Computed values

Crystal & Space group & Case & Theory & Remark & Result & measured \\
\hline
GaN in the flat-layer P6_3/mmc-type hexagonal structure (planarity imposed), cation sites 6.25% occupied by Ge and 2.08% vacant for charge neutrality & - & fully relaxed, single Ga44Ge3N48 SQS & LDA & not checked against measurements & a-axis lattice parameter 3.272 Å; c-axis length 4.676 Å & - \\
ZrO2 (polar orthorhombic Pca2₁) doped with Gd on 6.25% of the cation sublattice and charge-balanced by vacancies on 1.56% of O sites & - & (001) film, in-plane biaxial strain 0%, a single quasi-random Zr30Gd2O63 configuration & r²SCAN & not checked against measurements & a-axis lattice parameter 5.292 Å; b-axis lattice constant 5.099 Å; c-axis length 5.139 Å & - \\
halite-type Al0.83Sc0.17N with gallium replacing 8.33% of the host cations & - & fully relaxed, single Al36Sc8Ga4N48 SQS & r²SCAN & - & a-axis lattice parameter 4.147 Å & - \\
Al0.83Sc0.17N with 4.17% cation-site La doping in the layered-hexagonal (h-BN-type) phase, layers held planar & - & fully relaxed, single Al38Sc8La2N48 SQS & LDA & not checked against measurements & a-axis lattice parameter 3.393 Å; c-axis length 4.235 Å & - \\
TiAlN2 & I41/amd & - & r²SCAN & - & a-axis length 4.155 Å; unit cell dimension c 8.318 Å & - \\
Al-substituted rutile TiO2 with interstitial hydrogen (8-f.u. supercell, 1 Al_Ti, 1 H_i) & - & lowest-energy configuration found, (110) film under +2% biaxial strain, space group P1, ideal rutile axes with a ≤ b & r2SCAN+rVV10 & not checked against measurements & cell length a 4.554 Å; b-axis length 4.641 Å; cell length c 3.001 Å; V_f.u. 31.72 Å³; largest departure of a unit-cell angle from 90° 1.0 degrees & - \\
BaTiO3 in its perovskite form & - & P4mm film in (001) orientation, in-plane lattice locked to SrVO3, pseudocubic axes labeled so that a ≤ b & LDA & not checked against measurements & cell length a 3.776 Å; b-axis length 3.776 Å; cell length c 4.264 Å; V_f.u. 60.81 Å³; average bond angle at the anions bridging octahedra 169.6 degrees & - \\
SrSnO3 in its perovskite form & - & P21/c film in (111) orientation, strained +2% along both in-plane directions, a ≤ b ≤ c in the pseudocubic basis & LDA & not checked against measurements & cell length a 4.035 Å; b-axis length 4.035 Å; cell length c 4.043 Å; V_f.u. 65.76 Å³; average bond angle at the anions bridging octahedra 155.6 degrees; largest departure of a unit-cell angle from 90° 1.5 degrees & - \\
InBi & P4/nmm & - & RPBE & without dispersion, so weakly bound layers or chains may lie too far apart & a-axis length 5.012 Å; unit cell dimension c 5.198 Å & a = 5, c = 4.77 Å (PH4I type (B10)) \\
FE o-phase ZrO2 (Pca2_1) containing substitutional Y (12.5% of cations, filling adjacent bc cation planes in turn) and compensating O vacancies (3.12% of O sites) & - & fully relaxed Zr28Y4O62 supercell & r²SCAN & the polar phase is strongly distorted & a-axis lattice parameter 5.275 Å; b-axis lattice constant 5.125 Å; c-axis length 5.132 Å & - \\
Ca/Hf co-substituted GaN in the layered hexagonal phase, kept flat, with cation-site fractions of 12.5% and 12.5%, respectively & - & fully relaxed, single Ga36Ca6Hf6N48 SQS & r2SCAN+rVV10 & not checked against measurements & a-axis lattice parameter 3.445 Å; c-axis length 4.678 Å & - \\
sphalerite-type AlN with Zn and Si occupying 16.7% and 16.7% of the cation sublattice, respectively & - & fully relaxed, single Al32Zn8Si8N48 SQS & r²SCAN & not checked against measurements & a-axis lattice parameter 4.367 Å & - \\
TiO2 in the rutile structure & - & (110) film strained 25% of the way to the lattice of WO2, space group Imma, the ideal rutile cell's axes a ≤ b & r2SCAN+rVV10 & not checked against measurements & cell length a 4.631 Å; b-axis length 4.631 Å; cell length c 2.906 Å; V_f.u. 31.15 Å³; largest departure of a unit-cell angle from 90° 0.7 degrees & - \\
polar orthorhombic ZrO2 (space group Pca2_1) with 3.12% of the cations replaced by La and 3.12% by Ta & - & fully relaxed, single Zr30LaTaO64 SQS & GGA-PBEsol & not checked against measurements & a-axis lattice parameter 5.268 Å; b-axis lattice constant 5.068 Å; c-axis length 5.087 Å & - \\
Ca/Hf co-substituted AlN in the layered hexagonal phase, kept flat, with cation-site fractions of 4.17% and 4.17%, respectively & - & fully relaxed, single Al44Ca2Hf2N48 SQS & r²SCAN & not checked against measurements & a-axis lattice parameter 3.341 Å; c-axis length 4.208 Å & - \\
wurtzite Al0.83Sc0.17N alloyed with Ga at 33.3% of the cation sites & - & fully relaxed, single Al24Ga16Sc8N48 SQS & r²SCAN & - & a-axis lattice parameter 3.203 Å; c-axis length 5.101 Å & - \\
zinc blende Ga0.75Sc0.25N with B on 4.17% of the cation sites & - & stress-free, one quasi-random Ga34Sc12B2N48 cell & LDA & not checked against measurements & a-axis lattice parameter 4.506 Å & - \\
HfO2 (polar orthorhombic Pca2₁) doped with Ba on 9.38% of the cation sublattice and charge-balanced by vacancies on 4.69% of O sites & - & fully relaxed, single Hf29Ba3O61 SQS & r2SCAN+rVV10 & not checked against measurements; a more distorted form of the stress-free polar phase is lower & a-axis lattice parameter 5.281 Å; b-axis lattice constant 5.050 Å; c-axis length 5.133 Å & - \\
wurtzite Al0.75Sc0.25N with Hf on 6.25% of the cation sites and compensating vacancies on 2.08% of the cation sites & - & (0001) film at +1% biaxial strain, one quasi-random Al32Sc12Hf3N48 cell & LDA & not checked against measurements & a-axis lattice parameter 3.291 Å; c-axis length 4.781 Å & - \\
beryllium- and titanium-codoped wurtzite AlN, with 16.7% and 16.7% of cation sites occupied, respectively & - & fully relaxed, single Al32Be8Ti8N48 SQS & GGA-PBEsol & not checked against measurements & a-axis lattice parameter 3.117 Å; c-axis length 4.866 Å & - \\